DFT results

Q: What does vdW-DF2 give for a neutral N vacancy in ZrTiN (C2/m) (36-atom cell, from the pure elements) (remark: doubtful: it includes the strain energy of another functional's geometry)?
A: The formation energy is 4.08 eV.

Task: estimate the PBEsol result for a neutral tin vacancy defect (VSn) in O2ScSn (R-3m, no. 166) (28 atoms per supercell, pure elements as reference).
Answer: formation energy 1.02 eV